Computed values

Q: What does r²SCAN+rVV10 give for triclinic CaPO3F·2H2O [P-1, #2]?
A: The rms displacement of Ca along the a axis at 298 K is 0.100 Å, the rms displacement of Ca along the b axis at 298 K is 0.105 Å, the r.m.s. amplitude of thermal vibration of Ca along the c-axis at T = 298 K is 0.100 Å, the rms displacement of H along the a axis at 298 K is 0.187 Å, the rms displacement of H along the b axis at 298 K is 0.180 Å and the r.m.s. amplitude of thermal vibration of H along the c-axis at T = 298 K is 0.170 Å.